r²SCAN predicts that the (110) surface of YWC2 (Pnma) (7.2 Å film) has an electron work function of 3.77 eV.
HSE predicts that ZrWGe(001) surface (Pnma) (slab thickness = 12.4 Å) has an electron work function of 4.29 eV.